Simulation summary

According to r2SCAN+rVV10, the Al(111) [Fm-3m]/MoSi2(101) [I4/mmm] interface, lattice match 3 has a work of separation W_sep of 2.36 J m⁻², a shortest interatomic distance across the interface of 2.43 Å and a contact potential difference Φ(Al) − Φ(MoSi2) of -1.08 eV.
At the r2SCAN+rVV10 level, the Ta2B(101) [I4/mcm]/ZnSb2O6(100) [P42/mnm] interface (remark: this method failed a lab check: work of separation) shows a work of separation W_sep of 4.13 J m⁻².
According to r2SCAN+rVV10, the SrPd2(100) [Fd-3m]/NaLuS2(10-14) [R-3m] interface (remark: this method failed a lab check: work of separation) has a work of separation W_sep of 1.13 J m⁻².
According to r2SCAN+rVV10, the TiAl3(112) [I4/mmm]/YSi(010) [Cmcm] interface, lattice match 3 has a work of separation W_sep of 1.86 J m⁻², a shortest interatomic distance across the interface of 2.83 Å and a contact potential difference Φ(TiAl3) − Φ(YSi) of 1.74 eV.
At the r2SCAN+rVV10 level, the Ta6S(001) [C2/c]/Cu(110) [Fm-3m] interface shows a work of separation W_sep of 4.44 J m⁻², a shortest interatomic distance across the interface of 2.51 Å and a contact potential difference Φ(Ta6S) − Φ(Cu) of -0.828 eV.
According to r2SCAN+rVV10, the CrB(111) [Cmcm]/AlGaN2(010) [Pmc21] [wurtzite (10-10)] interface (remark: this method failed a lab check: work of separation) has a work of separation W_sep of 2.29 J m⁻².
According to r2SCAN+rVV10, the Si(100) [Fd-3m]/BaMoO4(001) [I41/a] interface has a work of separation W_sep of 0.976 J m⁻², a shortest interatomic distance across the interface of 1.75 Å and an interface dipole potential step ΔV of 1.43 eV.
At the r2SCAN+rVV10 level, Fm-3m MgO(100) on Cmce Ba2PdF6(100) shows a work of separation W_sep of 0.862 J m⁻², a shortest interatomic distance across the interface of 1.99 Å and an interface dipole potential step ΔV of -0.0699 eV.
At the r2SCAN+rVV10 level, the TaN(100) [Fm-3m]/Ag(100) [Fm-3m] interface shows a work of separation W_sep of 1.59 J m⁻², a shortest interatomic distance across the interface of 2.53 Å and a contact potential difference Φ(TaN) − Φ(Ag) of -1.22 eV.
At the r2SCAN+rVV10 level, the RbNdS2(10-14) [R-3m]/GeTe(11-20) [R3m] interface shows a work of separation W_sep of 0.430 J m⁻², a shortest interatomic distance across the interface of 2.45 Å and an interface dipole potential step ΔV of -1.12 eV.
According to r2SCAN+rVV10, R-3m Ti5Al2C3(0001) on R-3m CdCN2(01-12) (remark: this method failed a lab check: work of separation) has a work of separation W_sep of 3.39 J m⁻².
At the r2SCAN+rVV10 level, C2/c V2Se9(110) on C2/m Al2O3(100) shows a work of separation W_sep of 0.240 J m⁻², a shortest interatomic distance across the interface of 2.69 Å and an interface dipole potential step ΔV of -0.471 eV.
According to r2SCAN+rVV10, the RuAl(110) [Pm-3m]/Zr3GeO8(001) [I-42m] interface (remark: this method failed a lab check: work of separation) has a work of separation W_sep of 1.86 J m⁻².
According to r2SCAN+rVV10, the Mg2GeO4(110) [Fd-3m]/BAs(110) [F-43m] interface has a work of separation W_sep of 1.50 J m⁻², a shortest interatomic distance across the interface of 1.36 Å and an interface dipole potential step ΔV of 0.989 eV.
At the r2SCAN+rVV10 level, the Ni2Si(001) [Pnma]/AlF3(01-12) [R-3c] interface (remark: this method failed a lab check: work of separation) shows a work of separation W_sep of 0.540 J m⁻².
According to r2SCAN+rVV10, Cmmm Nb5B6(010) on P4/ncc Sr3SiO5(101) (remark: this method failed a lab check: work of separation) has a work of separation W_sep of 1.90 J m⁻².
At the r2SCAN+rVV10 level, the CrB4(001) [Pnnm]/Au(111) [Fm-3m] interface shows a work of separation W_sep of 2.83 J m⁻², a shortest interatomic distance across the interface of 2.22 Å and a contact potential difference Φ(CrB4) − Φ(Au) of -0.196 eV.
At the r2SCAN+rVV10 level, the Nb(110) [Im-3m]/Ag2GeO3(011) [P212121] interface (remark: this method failed a lab check: work of separation) shows a work of separation W_sep of 3.89 J m⁻².
At the r2SCAN+rVV10 level, the Nb(110)–Ti2N(111) (anti-rutile structure) interface shows a work of separation W_sep of 3.69 J m⁻², an adhesion energy W_ad (capped at twice the metal's surface energy) of 3.69 J m⁻², a wetting angle θ of 60.6 ° and a film–substrate separation of 2.19 Å.
According to r2SCAN+rVV10, the Ba4Ta2O9(10-12) [P63/m]/MgF2(110) [P42/mnm] interface has a work of separation W_sep of 0.759 J m⁻², a shortest interatomic distance across the interface of 1.95 Å and an interface dipole potential step ΔV of -1.20 eV.
According to r2SCAN+rVV10, the As(0001) [R-3m]/InP(110) [F-43m] interface (remark: this method failed a lab check: work of separation) has a work of separation W_sep of 0.306 J m⁻².
According to r2SCAN+rVV10, Pm-3m TmTl(100) on I4/mmm Ba2PbO4(001) (remark: this method failed a lab check: work of separation) has a work of separation W_sep of 3.58 J m⁻².
At the r2SCAN+rVV10 level, the La2O3(0001) [P-3m1]/CuInSe2(101) [I-42d] interface shows a work of separation W_sep of 0.981 J m⁻², a shortest interatomic distance across the interface of 2.04 Å and an interface dipole potential step ΔV of -1.29 eV.
According to r2SCAN+rVV10, the Al(111) [Fm-3m]/In(101) [I4/mmm] interface has a work of separation W_sep of 1.25 J m⁻², a shortest interatomic distance across the interface of 2.81 Å and a contact potential difference Φ(Al) − Φ(In) of 0.240 eV.